Calculated properties

With r2SCAN+SOC, we obtain for intermetallic Nb3W (0001) (R-3m) (4.6 Å film) a WF of 3.54 eV.
Calculations on BaAg2SiSe2Te2 (110) (Fmm2) (14.5 Å film) with PBEsol+SOC yield an electron affinity of 3.92 eV.
With DFT (r2SCAN), we obtain for the (110) surface plane of zirconium titanium niobium nitride Zr2TiNbN4 (P4mm) (6.7 Å film) a γ_surf of 1.44 J m⁻².
With sX-LDA, we obtain for CuAlSSe (I212121) a calculated maximum gap around the Fermi energy of 2.679 eV and a calculated gap between the highest occupied and lowest unoccupied levels of 2.679 eV.
With rVV10, we obtain for a neutral Se interstitial in In5Ga3Se7S (P1) (32-atom cell, from the pure elements) a formation energy of 1.80 eV.
With rVV10, we obtain for a two-dimensional (2D) nanosheet of InSbSe3 (Cmc21) (1 layer) an electron affinity of 5.13 eV.
With DFT-PBEsol, we obtain for Re substituting for Al (site 2 of 3) in WAl5 (P6322) (2.5% Re) a density of electronic states g(E) within roughly 0.4 eV on either side of the Fermi level of 0.226 states/eV per atom.
Calculations on a substitutional Pb impurity at the Tl site (site 1 of 2) in cesium rubidium thallium iodide CsRbTl2I4 (P2/m) (1 in 8) with GW (G₀W₀@r2SCAN) yield a calculated gap between the highest occupied and lowest unoccupied levels of 2.230 eV.
With hybrid DFT (HSE06), we obtain for the (110) surface plane of yttrium rhodium germanide YRhGe (Pnma) (5.4 Å film) a density of electronic states g(E) within roughly 0.2 eV on either side of the Fermi level of 0.427 states/eV per atom.
With hybrid DFT (HSE06), we obtain for a thin film exposing the (0001) face of iridium zinc germanide IrZn2Ge (about 8 Å thick (on the ordered crystal's own axes), with Cd for the outermost Zn) a density of electronic states g(E) within roughly 0.2 eV on either side of the Fermi level of 0.145 states/eV per atom.
Calculations on a substitutional B impurity at the Ge site in clinopyroxene MgGeO3 (C2/c) (1 in 8) with DFT-PBEsol yield a net spin magnetization integrated over the cell of 1 μ_B and a maximum site-projected spin moment of 0.437 μ_B.
With r2SCAN+rVV10, we obtain for a substitutional Fe impurity at the Al site in gamma TiAl (12.5% Fe) a spin polarization around the Fermi energy of -9.77 %, a net spin magnetization integrated over the cell of 4.918 μ_B and a maximum site-projected spin moment of 2.433 μ_B.